First-principles data

A neutral Ti-on-Zn antisite (next to 3 Ti and 8 Zn) in TiZn6 in #166 (28-atom host supercell, Zn-rich regime) was studied in HSE06 hybrid DFT (remark: doubtful: it includes the strain energy of another functional's geometry), where its ΔEf equals 1.49 eV.

A neutral vacancy on the S sublattice (next to 2 Hf and 1 Mo) in SnHf2MoS8 in #12 (vs. pure elements, 24 atoms/cell) was studied in HSE06 hybrid DFT (remark: doubtful: it includes the strain energy of another functional's geometry), where its ΔEf equals 1.55 eV.

A neutral vacancy on the P sublattice (site 1 of 2) in ordered GaP0.25As0.75 in #6 (vs. pure elements, 32 atoms/cell) was studied in r2SCAN meta-GGA (remark: doubtful: it includes the strain energy of another functional's geometry), where its ΔEf equals 3.47 eV.

A neutral Ga-on-Al antisite (site 1 of 2) in In3GaAl2P6 in #6 (vs. pure elements, 24 atoms/cell) was studied in r2SCAN meta-GGA, where its ΔEf equals 0.49 eV.

Within PET-OMAD-S (machine-learned potential), a neutral vacancy on the In sublattice (site 3 of 5) in In5GaP3As3 in #8 (vs. pure elements, 36 atoms/cell) is found to have a ΔEf of 3.53 eV.

Within WC, a neutral Ca-on-Zn antisite in CaZnGa3 in I-4m2 (25-atom cell, from the pure elements) (remark: doubtful: it includes the strain energy of another functional's geometry) is found to have a ΔEf of 0.79 eV.

A neutral vacancy on the S sublattice (site 3 of 5) in ordered Hf0.4Zr0.2Ti0.4S2 in #164 (vs. pure elements, 45 atoms/cell) was studied in rVV10, where its ΔEf equals 3.99 eV.

Within PET-OMat-S+D3(BJ) (machine-learned potential), a neutral Sn-on-Fe antisite in Fe3Sn7 in Im-3m (40-atom cell, Fe-rich) is found to have a ΔEf of 1.88 eV.

A neutral vacancy on the Al sublattice (site 3 of 3) in In4Al3Sb7 in #8 (vs. pure elements, 42 atoms/cell) was studied in SCAN+rVV10 (remark: doubtful: it includes the strain energy of another functional's geometry), where its ΔEf equals 2.43 eV.

A neutral Cu-on-Si antisite in Ba2CuGeSi2 in #69 (vs. pure elements, 24 atoms/cell) was studied in r²SCAN+SOC (remark: doubtful: it includes the strain energy of another functional's geometry), where its ΔEf equals 1.46 eV.

A neutral vacancy on the Co sublattice in Zr4CoGa in #124 (vs. pure elements, 24 atoms/cell) was studied in DFT-LDA (remark: doubtful: it includes the strain energy of another functional's geometry), where its ΔEf equals 2.23 eV.

A neutral vacancy on the Cd sublattice (site 5 of 6) in Cd6ZnTe7 in #160 (vs. pure elements, 42 atoms/cell) was studied in mBEEF (remark: doubtful: it includes the strain energy of another functional's geometry), where its ΔEf equals 2.72 eV.